Calculated properties

[r2SCAN molecular dynamics] α-quartz SiO2(0001) with 9.7 geminal silanols per nm², after adding 5.6 HF per nm², one impact of a neutral 25 eV Ar atom, incident along the normal, aimed at a point 0.1 Å from the highest Si atom, on a line that passes 0.63 Å from O 3.1 Å above the top and 0.63 Å from H 2.6 Å above the top, slab at 0 K, depths below the host's highest atom, negative above it (remark: the total energy wasn't well conserved; one trajectory, not a mean): projectile KE after 1.2 fs = 25.00 eV, projectile KE after 7.1 fs = 24.82 eV, projectile KE after 13 fs = 23.22 eV, projectile KE after 20.4 fs = 14.01 eV, projectile KE after 30.3 fs = 7.31 eV, projectile KE after 41.2 fs = 5.95 eV
[r2SCAN molecular dynamics] Cu(111) without adsorbates, one impact of a neutral 25 eV Kr atom, incidence along the surface normal, impact parameters of 0.71 Å and 1.90 Å with respect to two first-layer Cu atoms, surface temperature 0 K, depth counted downward from the top host atom (remark: one trajectory, not a mean): projectile KE after 54.4 fs = 2.61 eV, projectile KE after 95.3 fs = 0.35 eV, projectile KE after 175.7 fs = 1.25 eV, projectile KE after 247.4 fs = 1.35 eV, projectile KE after 285.3 fs = 1.35 eV, projectile KE after 355.7 fs = 1.32 eV
[r2SCAN molecular dynamics] half-monolayer O on Mo(110), (2×1) structure with O in threefold-coordinated hollow sites, one impact of a neutral 25 eV Xe atom, normal incidence (θ = 0°), target point 0.1 Å from the highest Mo atom, passing 1.77 Å from O 1.1 Å above the top and 1.78 Å from O 1.1 Å above the top, slab held at 0 K, depth below the uppermost host atom (negative values above it) (remark: one trajectory, not a mean): projectile KE after 1.3 fs = 25.03 eV, projectile KE after 11.6 fs = 24.99 eV, projectile KE after 22.3 fs = 24.51 eV, projectile KE after 33.3 fs = 22.49 eV, projectile KE after 45.2 fs = 14.98 eV, projectile KE after 51 fs = 8.07 eV
[r2SCAN molecular dynamics] uncovered TiN(100) substrate, one impact of a neutral 25 eV Kr atom, normal impact, 0.1 Å off the highest Ti site, straight-line path 0.10 Å from an Ti 0.2 Å beneath the top and 0.10 Å from an N 2.2 Å beneath the top, slab temperature 0 K, depth zero at the host's top atom, positive beneath and negative above it (remark: one trajectory, not a mean): projectile KE after 1.3 fs = 25.03 eV, projectile KE after 9.8 fs = 25.03 eV, projectile KE after 18.4 fs = 25.00 eV, projectile KE after 27 fs = 24.25 eV, projectile KE after 36.1 fs = 16.78 eV, projectile KE after 40.5 fs = 8.74 eV
[r2SCAN molecular dynamics] pristine amorphous Al2O3 surface, one impact of a neutral 35 eV Ar atom, incidence angle 0° from the normal, aiming point displaced 0.1 Å from the centre of the widest gap between the outermost atoms, closest approach of the incident line 0.60 Å to O 1.6 Å down and 1.78 Å to Al 1.7 Å down from the top, substrate temperature 0 K, depths taken below the uppermost host atom, with negative values above it (remark: one trajectory, not a mean; a learned potential made the glass): projectile KE after 1 fs = 35.03 eV, projectile KE after 6 fs = 34.86 eV, projectile KE after 11 fs = 33.13 eV, projectile KE after 16.1 fs = 24.77 eV, projectile KE after 18.3 fs = 19.57 eV, projectile KE after 23 fs = 11.84 eV
[r2SCAN molecular dynamics] rearranged configuration of F- and NH-bearing amorphous Si3N4, one impact of a neutral 35 eV Ar atom, θ = 0°, impact point 0.1 Å from the uppermost Si atom, impact parameter 0.69 Å to an F at +0.6 Å and 0.10 Å to an Si at −0.8 Å relative to the top, Ts = 0 K, depth positive below the highest host atom, negative above (remark: the total energy wasn't well conserved; one trajectory, not a mean; a learned potential made the glass): projectile KE after 1 fs = 35.01 eV, projectile KE after 6 fs = 34.85 eV, projectile KE after 11 fs = 33.02 eV, projectile KE after 16.5 fs = 22.74 eV, projectile KE after 17.7 fs = 19.54 eV, projectile KE after 23.9 fs = 11.82 eV